Calculated properties

At the DFT (r2SCAN) level, AlLa2S6Sc (space group P2_1/c, no. 14) shows an E_form of -2.13 eV atom⁻¹.

At the r2SCAN+rVV10 level, BaZnBi2 (space group P4/nmm) shows an avg. Bader charge (Ba) of 1.25 e, an avg. Bader charge (Zn) of 0.21 e and an avg. Bader charge (Bi) of -0.73 e.